DFT results

## KNaLa₄Ge₂Te₃ in #156
DFT (PBEsol) results
calculated band gap: 0.0 eV

## La₃AlO in #221
r2SCAN meta-GGA results
bulk modulus: 71 GPa

## Ba3SrZr4O11Te in P4/nmm
r2SCAN meta-GGA results
volume: 17 Å³ per atom

## Th₆Pd₁₆In₇ in #225
r2SCAN meta-GGA results
bulk modulus: 120 GPa

## Y13Ir3O24 in R-3
HSE06 hybrid DFT results
calculated band gap: 4.0 eV

## MnTiTa₁₃W₁₃O₇₇ in #146
HSE06 hybrid DFT results
calculated band gap with spin-orbit coupling: 2.45 eV

## Lu₄Zr₃O₁₀SCl₂ in #6
r²SCAN+rVV10 results
bulk modulus: 79 GPa

## MgSnO₂(OH)₂ in #12
r2SCAN meta-GGA results
formation energy: -1.9 eV per atom

## Dy₂CF₂ in #164, face: (0 0 1)
r2SCAN meta-GGA results
mean surface energy of the equilibrium shape: 0.66 J/m²
share of the equilibrium shape on its main form of face: 53 %
flatness of the equilibrium shape: 2.6
elongation of the equilibrium shape: 1
sphericity of the equilibrium shape: 0.73
formation energy of a 5 nm particle: -2.637 eV per atom

## Os₂B₃ in #194, Re as a dilute alloying solute
r2SCAN meta-GGA results
heat of solution of Re on Os's site: -1.36 eV
heat of solution of Re on Os's site at saturation: -0.02 eV
change of volume by one atom of Re on Os's site: 0.0 Å³

## AlF₃ (2 1 0) in #227
r2SCAN meta-GGA results
surface energy: 0.9 J/m²

## RuCuGe₂ in #31
r2SCAN meta-GGA results
bulk modulus: 148 GPa

## CaCu₂SnSe₄ in #82
r2SCAN meta-GGA results
calculated band gap: 0.3 eV

## ThTaN₃ (1 0 0) in #62
DFT (PBEsol) results
ionization potential: 5.2 eV

## Hf₂Zr₂Hg₂CN₂ in #164
r2SCAN meta-GGA results
density: 11.78 g/cm³
cohesive energy: 5.88 eV/atom
states at Fermi level: 0.219 per eV per atom

## alpha-PbO in #129
r²SCAN+rVV10 results
net magnetic moment: 0.0 μB per atom